Simulation summary

gallium nitride (GaN), complex formed by the Be interstitial and a P atom occupying a N lattice site (Beᵢ–P_N), charge +1, spin 1/2, about Cs symmetry, nucleus: Ga with 4 N at 1.94 to 2.09 Å and 1 Be at 2.40 Å, 2.4 Å from the atom with the most spin, mean of 2 alike | HSE06 (remark: this charge is never the stable one; the isotropic part lacks core polarization) | smallest-magnitude principal value of the ⁶⁹Ga hyperfine tensor -4.74 MHz | ⁶⁹Ga A-tensor eigenvalue of intermediate magnitude -5.65 MHz | gallium-69 hyperfine parameter along the principal axis of strongest coupling 46.0 MHz
monoclinic gallium oxide, complex formed by a Mg atom occupying a Ga lattice site and a Cl atom occupying an O lattice site (Mg_Ga–Cl_O), charge +1, spin 1/2, on the O site with 3 Ga at a mean 1.91 Å and the Ga site with 6 O at a mean 2.00 Å, about C1 symmetry, nucleus: Ga with 6 O at 1.93 to 2.09 Å, 2.09 Å from the atom with the most spin | HSE06 (remark: the isotropic part lacks core polarization) | smallest-magnitude principal value of the ⁶⁹Ga hyperfine tensor -40.7 MHz | ⁶⁹Ga A-tensor eigenvalue of intermediate magnitude -41.4 MHz | gallium-69 hyperfine parameter along the principal axis of strongest coupling -42.2 MHz
gallium phosphide (GaP), Ge atom occupying a P lattice site (Ge_P), charge 0, spin 1/2, about C1 symmetry, nucleus: Ga with 3 P at 2.36 to 2.37 Å and 1 Ge at 2.38 Å, 2.38 Å from the atom with the most spin | HSE06 (remark: sensitive to the k-mesh; the isotropic part lacks core polarization) | smallest-magnitude principal value of the ⁶⁹Ga hyperfine tensor -48.4 MHz | ⁶⁹Ga A-tensor eigenvalue of intermediate magnitude -48.6 MHz | gallium-69 hyperfine parameter along the principal axis of strongest coupling -50.6 MHz